Computed values

crystal  symmetry  system  functional  remark  result
Sn4SiS4Se6  P3m1  -  MGGAC  -  CBM effective mass 0.56 m_e
orthorhombic V-Ru-Pd-Au compound VRuPdAu  Pmmm  -  DFT (r2SCAN)  doubtful  mass density 12.71 g/cm3; ⟨d_NN⟩ 2.695 Å; a 3.782 Å; unit cell dimension b 3.840 Å; unit-cell parameter c 4.098 Å; average nearest-neighbor distance at the 12-coordinate Pd site 2.764 Å
monoclinic AlInSi2S6  Cm  -  r²SCAN+D3(BJ)  -  heat of formation -0.81 eV per atom
monoclinic calcium oxide (CaO2)  C2/c  +1% axial strain in the [010] direction  r²SCAN+D4  -  atomic volume 12.3 A^3/atom
rhombohedral sodium lead cadmium chloride (Na2PbCdCl6)  R3  [1-100] axis strained by +1.5%, remaining dimensions unchanged  SevenNet-l3i5 (machine-learned potential)  -  energy relative to the unstrained structure 0.640 meV per atom; uniaxial stress (+ tensile, − compressive) 0.485 GPa
rhombohedral Sb4S3SeTe2  R3m  [11-20], [1-100] shear strain component = +3.6%  rVV10  -  lowest optical phonon frequency at Γ (imaginary shown as negative) 14.39 cm⁻¹
orthorhombic Ta-W-Mo compound TaW4Mo  Cmm2  -  DFT (PBEsol)  -  atomic volume 15.9 A^3/atom
monoclinic CdZn3Se2STe  Cm  -  hybrid DFT (HSE06)  -  CBM effective mass 0.14 m_e
hexagonal palladium boride (Pd2B)  P6_3/mmc  -  DFT (r2SCAN)  -  computed band gap 0.00 eV
cubic tantalum nickel silicide (TaNiSi)  F-43m  (001) plane strained biaxially by -2%  HISS  -  lowest optical phonon frequency at Γ (imaginary shown as negative) 243.5 cm⁻¹
trigonal TaNbSiC3  P3m1  -  hybrid DFT (HSE06)  -  atomic volume 12.8 A^3/atom
trigonal TiSi3C4  P3m1  -  GAM  -  hole effective mass (harmonic mean over directions) 0.736 m_e; G_Hill 118.1 GPa; VRH Young's modulus 294.4 GPa; elastic constant C11 420.2 GPa; elastic constant C12 92.00 GPa